Calculated properties

C on O's site next to Ge on Zr's site in monoclinic ZrO2 (space group P21/c) (charge +1, spin 1/2, on the O site with 4 Zr at a mean 2.21 Å, about C1 symmetry, nucleus: O with 3 Zr at 2.09 to 2.18 Å, 2.73 Å from the atom with the most spin) was studied in r2SCAN on HSE06 geometries (remark: this charge is never the stable one), where its e²qQ/h for ¹⁷O equals -1.21 MHz and its net spin within the atom's Voronoi cell equals 0.020 electrons. Within DFT-HSE06, N incorporated on the O sublattice neighboring Ta incorporated on the Hf sublattice (N_O–Ta_Hf) in monoclinic HfO2 (space group P21/c, #14) (charge -1, spin 1/2, on the O site with 4 Hf at a mean 2.20 Å, about C1 symmetry, nucleus: O with 2 Hf at 2.03 to 2.12 Å and 1 Ta at 2.09 Å, 2.09 Å from the atom with the most spin) (remark: the sign means little, as η is near 1) is found to have an e²qQ/h for ¹⁷O of -1.41 MHz and an EFG asymmetry parameter η of 0.98. Hf incorporated on the Al sublattice neighboring Mg incorporated on the Al sublattice (Hf_Al–Mg_Al) in alpha-Al2O3 (space group R-3c, #167) (charge -1, spin 1/2, about C3 symmetry, nucleus: O with 3 Al at 1.83 to 1.96 Å and 1 Hf at 2.05 Å, 2.05 Å from the atom with the most spin, mean of 3 alike) was studied in r2SCAN on HSE06 geometries, where its e²qQ/h for ¹⁷O equals 2.62 MHz and its net spin within the atom's Voronoi cell equals 0.046 electrons.